formula	space group	theory	E$_{form}$ [eV atom⁻¹]
Sc$_{3}$GaN$_{4}$	C2/c	r2SCAN meta-GGA	-1.6